{"formula": "La2Au4ZnSi3", "sg": "P-4m2", "xc": "r²SCAN", "wavelength of the reflectance dip [nm]": 740, "reflectance at the dip [%]": 45}
{"formula": "ScZr2Rh9", "sg": "P4/mmm", "xc": "r²SCAN", "wavelength of the reflectance dip [nm]": 520, "reflectance at the dip [%]": 48}
{"formula": "MgCuAu2", "sg": "Fm-3m", "xc": "r²SCAN", "wavelength of the reflectance dip [nm]": 520, "reflectance at the dip [%]": 65}
{"formula": "Sr3Mg4Au4", "sg": "Immm", "xc": "r²SCAN", "wavelength of the reflectance dip [nm]": 480, "reflectance at the dip [%]": 59}
{"formula": "RhPtZn4Si2", "sg": "P-6m2", "xc": "r²SCAN", "wavelength of the reflectance dip [nm]": 660, "reflectance at the dip [%]": 44}
{"formula": "LaRuIrGe2", "sg": "I-4m2", "xc": "r²SCAN", "wavelength of the reflectance dip [nm]": 390, "reflectance at the dip [%]": 38}
{"formula": "BaRuGe", "sg": "P4/nmm", "xc": "r2SCAN+rVV10", "wavelength of the reflectance dip [nm]": 410, "reflectance at the dip [%]": 36}
{"formula": "Fe4Ni", "sg": "Fmmm", "xc": "r²SCAN", "wavelength of the reflectance dip [nm]": 400, "reflectance at the dip [%]": 50}
{"formula": "MoPd2Ag", "sg": "P4/mmm", "xc": "r²SCAN", "wavelength of the reflectance dip [nm]": 410, "reflectance at the dip [%]": 55}
{"formula": "ZnGe2P", "sg": "Pmm2", "xc": "r²SCAN", "wavelength of the reflectance dip [nm]": 700, "reflectance at the dip [%]": 30}
{"formula": "ScRh2Si", "sg": "I4/mmm", "xc": "r²SCAN", "wavelength of the reflectance dip [nm]": 390, "reflectance at the dip [%]": 40}
{"formula": "Ca2PtCu3Ge4", "sg": "P-4m2", "xc": "r²SCAN", "wavelength of the reflectance dip [nm]": 440, "reflectance at the dip [%]": 31}
{"formula": "TiCo2Zn", "sg": "Fm-3m", "xc": "r²SCAN", "wavelength of the reflectance dip [nm]": 560, "reflectance at the dip [%]": 50}
{"formula": "Rh3Pt", "sg": "Pm-3m", "xc": "r²SCAN", "wavelength of the reflectance dip [nm]": 400, "reflectance at the dip [%]": 74}
{"formula": "TiV2Mo", "sg": "P4/mmm", "xc": "r²SCAN", "wavelength of the reflectance dip [nm]": 420, "reflectance at the dip [%]": 54}
{"formula": "MoPt2Cu", "sg": "P4/mmm", "xc": "r²SCAN", "wavelength of the reflectance dip [nm]": 570, "reflectance at the dip [%]": 58}
{"formula": "PdCrO4", "sg": "I41md", "xc": "r²SCAN", "wavelength of the reflectance dip [nm]": 540, "reflectance at the dip [%]": 27}
{"formula": "Ba2Zn2Ga3", "sg": "C2/m", "xc": "r²SCAN", "wavelength of the reflectance dip [nm]": 390, "reflectance at the dip [%]": 47}
{"formula": "Mn2NiAuN", "sg": "P4/mmm", "xc": "r²SCAN", "wavelength of the reflectance dip [nm]": 620, "reflectance at the dip [%]": 46}
{"formula": "Ca2InSi2", "sg": "P4/mbm", "xc": "r²SCAN", "wavelength of the reflectance dip [nm]": 610, "reflectance at the dip [%]": 42}
{"formula": "LaZn4Ge3", "sg": "P4/mmm", "xc": "r²SCAN", "wavelength of the reflectance dip [nm]": 540, "reflectance at the dip [%]": 56}
{"formula": "Zn7In6", "sg": "R-3m", "xc": "r²SCAN", "wavelength of the reflectance dip [nm]": 740, "reflectance at the dip [%]": 80}
{"formula": "ZrZn5", "sg": "P6/mmm", "xc": "r²SCAN", "wavelength of the reflectance dip [nm]": 430, "reflectance at the dip [%]": 42}
{"formula": "Ba2Sn3Ge", "sg": "Pmm2", "xc": "r²SCAN", "wavelength of the reflectance dip [nm]": 710, "reflectance at the dip [%]": 40}
{"formula": "SrCu2Ge2", "sg": "P4/nmm", "xc": "r²SCAN", "wavelength of the reflectance dip [nm]": 440, "reflectance at the dip [%]": 24}
{"formula": "ZnAl7", "sg": "Fm-3m", "xc": "r²SCAN", "wavelength of the reflectance dip [nm]": 700, "reflectance at the dip [%]": 77}
{"formula": "Ni2S", "sg": "Cmc21", "xc": "r²SCAN", "wavelength of the reflectance dip [nm]": 550, "reflectance at the dip [%]": 45}
{"formula": "YCuGa3", "sg": "I4mm", "xc": "r²SCAN", "wavelength of the reflectance dip [nm]": 700, "reflectance at the dip [%]": 53}
{"formula": "Ru3Rh", "sg": "P6_3/mmc", "xc": "r²SCAN", "wavelength of the reflectance dip [nm]": 700, "reflectance at the dip [%]": 68}
{"formula": "BaPd2InSb", "sg": "P4/nmm", "xc": "r²SCAN", "wavelength of the reflectance dip [nm]": 400, "reflectance at the dip [%]": 30}
{"formula": "Mg5Pd2Zn5", "sg": "Immm", "xc": "r²SCAN", "wavelength of the reflectance dip [nm]": 500, "reflectance at the dip [%]": 64}
{"formula": "LuFe6Ge6", "sg": "P6/mmm", "xc": "r²SCAN", "wavelength of the reflectance dip [nm]": 460, "reflectance at the dip [%]": 46}